Crystal	Theory	Remark	Work of separation per unit area [J/m^2]
TiAl3-type NbGa3(101) on hexagonal CdSe(11-20)	r²SCAN+rVV10	this method failed a lab check: work of separation	1.27